compound & space group & method & result \\
\hline
U3Cu4Ge4 & Immm & DFT (r2SCAN) & average partial charge on uranium by Bader partitioning 1.40 e; average partial charge on copper by Bader partitioning -0.19 e; average partial charge on germanium by Bader partitioning -0.86 e \\
C8H14N4O4S2Zn & C2/c & r²SCAN+rVV10 & average partial charge on zinc by Bader partitioning 1.14 e; average partial charge on carbon by Bader partitioning 0.77 e; average partial charge on oxygen by Bader partitioning -1.26 e; average partial charge on nitrogen by Bader partitioning -1.31 e; average partial charge on hydrogen by Bader partitioning 0.25 e; average partial charge on sulfur by Bader partitioning -0.23 e \\
Sc2OsRh & Fm-3m & DFT (r2SCAN) & average partial charge on scandium by Bader partitioning 1.55 e; average partial charge on osmium by Bader partitioning -1.78 e; average partial charge on rhodium by Bader partitioning -1.32 e \\
ScIn2I5 & Cm & r²SCAN+rVV10 & average partial charge on scandium by Bader partitioning 1.77 e; average partial charge on indium by Bader partitioning 0.65 e; average partial charge on iodine by Bader partitioning -0.61 e \\
Sr6BiSb2P & P21/c & r²SCAN+rVV10 & average partial charge on strontium by Bader partitioning 1.39 e; average partial charge on bismuth by Bader partitioning -2.03 e; average partial charge on antimony by Bader partitioning -2.10 e; average partial charge on phosphorus by Bader partitioning -2.13 e \\
PdAu2Bi & P4/mmm & DFT (r2SCAN) & average partial charge on palladium by Bader partitioning -0.03 e; average partial charge on gold by Bader partitioning -0.36 e; average partial charge on bismuth by Bader partitioning 0.75 e \\
Sc2MgRh4Ga & R-3m & DFT (r2SCAN) & average partial charge on scandium by Bader partitioning 1.58 e; average partial charge on magnesium by Bader partitioning 1.57 e; average partial charge on rhodium by Bader partitioning -1.27 e; average partial charge on gallium by Bader partitioning 0.34 e \\
CrCo5P & P4/mmm & DFT (r2SCAN) & average partial charge on chromium by Bader partitioning 0.78 e; average partial charge on cobalt by Bader partitioning -0.07 e; average partial charge on phosphorus by Bader partitioning -0.45 e \\
La3Pd2Pt7 & R-3m & DFT (r2SCAN) & average partial charge on lanthanum by Bader partitioning 1.63 e; average partial charge on palladium by Bader partitioning -0.24 e; average partial charge on platinum by Bader partitioning -0.63 e \\
La2RhPtP2 & P-6m2 & DFT (r2SCAN) & average partial charge on lanthanum by Bader partitioning 1.66 e; average partial charge on rhodium by Bader partitioning -0.72 e; average partial charge on platinum by Bader partitioning -0.92 e; average partial charge on phosphorus by Bader partitioning -0.84 e \\
ZrTi2Ir3 & P4/mmm & DFT (r2SCAN) & average partial charge on zirconium by Bader partitioning 1.50 e; average partial charge on titanium by Bader partitioning 1.58 e; average partial charge on iridium by Bader partitioning -1.55 e \\
CrMnRhSi & F-43m & DFT (r2SCAN) & average partial charge on chromium by Bader partitioning 0.54 e; average partial charge on manganese by Bader partitioning 0.61 e; average partial charge on rhodium by Bader partitioning -1.08 e; average partial charge on silicon by Bader partitioning -0.07 e \\
Pt5Bi2 & C2/c & DFT (r2SCAN) & average partial charge on platinum by Bader partitioning -0.35 e; average partial charge on bismuth by Bader partitioning 0.86 e \\
CaPdSn4 & P21/m & DFT (r2SCAN) & average partial charge on calcium by Bader partitioning 1.39 e; average partial charge on palladium by Bader partitioning -0.85 e; average partial charge on tin by Bader partitioning -0.13 e \\
minyulite (KAl2(PO4)2(OH)·4H2O) & - & r²SCAN+rVV10 & average partial charge on potassium by Bader partitioning 0.89 e; average partial charge on aluminum by Bader partitioning 2.61 e; average partial charge on hydrogen by Bader partitioning 0.64 e; average partial charge on phosphorus by Bader partitioning 3.90 e; average partial charge on oxygen by Bader partitioning -1.51 e \\
Mg2Pt2Al3 & C2/m & DFT (r2SCAN) & average partial charge on magnesium by Bader partitioning 1.60 e; average partial charge on platinum by Bader partitioning -3.85 e; average partial charge on aluminum by Bader partitioning 1.50 e \\
Sr3Rh2Ge7 & Cmmm & DFT (r2SCAN) & average partial charge on strontium by Bader partitioning 1.35 e; average partial charge on rhodium by Bader partitioning -0.88 e; average partial charge on germanium by Bader partitioning -0.33 e \\
TaMo2B2 & P4/mbm & DFT (r2SCAN) & average partial charge on tantalum by Bader partitioning 0.98 e; average partial charge on molybdenum by Bader partitioning 0.51 e; average partial charge on boron by Bader partitioning -1.00 e \\
ScVC2 & P63/mmc & DFT (r2SCAN) & average partial charge on scandium by Bader partitioning 1.66 e; average partial charge on vanadium by Bader partitioning 1.34 e; average partial charge on carbon by Bader partitioning -1.50 e \\
YCu2Si2 & I4/mmm & DFT (r2SCAN) & average partial charge on yttrium by Bader partitioning 1.70 e; average partial charge on copper by Bader partitioning -0.33 e; average partial charge on silicon by Bader partitioning -0.52 e \\
Pt12CuZn3 & P4/mmm & DFT (r2SCAN) & average partial charge on platinum by Bader partitioning -0.25 e; average partial charge on copper by Bader partitioning 0.52 e; average partial charge on zinc by Bader partitioning 0.82 e \\
ScZr2Ag & Cm & DFT (r2SCAN) & average partial charge on scandium by Bader partitioning 1.23 e; average partial charge on zirconium by Bader partitioning 0.13 e; average partial charge on silver by Bader partitioning -1.48 e \\
VFeIr2 & P4/mmm & DFT (r2SCAN) & average partial charge on vanadium by Bader partitioning 1.29 e; average partial charge on iron by Bader partitioning 0.54 e; average partial charge on iridium by Bader partitioning -0.91 e \\
YRu2Ga2 & I4/mmm & DFT (r2SCAN) & average partial charge on yttrium by Bader partitioning 1.76 e; average partial charge on ruthenium by Bader partitioning -0.87 e; average partial charge on gallium by Bader partitioning -0.01 e \\
Fe6Ga2C & P4/mmm & DFT (r2SCAN) & average partial charge on iron by Bader partitioning 0.25 e; average partial charge on gallium by Bader partitioning -0.04 e; average partial charge on carbon by Bader partitioning -1.43 e \\
LaPt2SbAs & P4/nmm & DFT (r2SCAN) & average partial charge on lanthanum by Bader partitioning 1.67 e; average partial charge on platinum by Bader partitioning -0.93 e; average partial charge on antimony by Bader partitioning 0.30 e; average partial charge on arsenic by Bader partitioning -0.11 e \\
NiMn2Te2 & Ibam & r²SCAN+rVV10 & average partial charge on nickel by Bader partitioning -0.22 e; average partial charge on manganese by Bader partitioning 0.90 e; average partial charge on tellurium by Bader partitioning -0.79 e \\
Fr5USe5 & C2/m & r²SCAN+rVV10 & average partial charge on francium by Bader partitioning 0.76 e; average partial charge on uranium by Bader partitioning 2.04 e; average partial charge on selenium by Bader partitioning -1.17 e \\
ErIrSi & Pnma & DFT (r2SCAN) & average partial charge on erbium by Bader partitioning 1.62 e; average partial charge on iridium by Bader partitioning -1.76 e; average partial charge on silicon by Bader partitioning 0.14 e \\
FeMoF5 & C2/c & r²SCAN+U & average partial charge on iron by Bader partitioning 1.62 e; average partial charge on molybdenum by Bader partitioning 2.21 e; average partial charge on fluorine by Bader partitioning -0.77 e \\
Li3BiZn2O6 & C2/m & DFT (r2SCAN) & average partial charge on lithium by Bader partitioning 0.91 e; average partial charge on bismuth by Bader partitioning 2.54 e; average partial charge on zinc by Bader partitioning 1.32 e; average partial charge on oxygen by Bader partitioning -1.32 e \\
LaCm3O4Br4 & Amm2 & r²SCAN+rVV10 & average partial charge on lanthanum by Bader partitioning 2.09 e; mean net Bader charge per curium atom 2.05 e; average partial charge on oxygen by Bader partitioning -1.33 e; average partial charge on bromine by Bader partitioning -0.73 e \\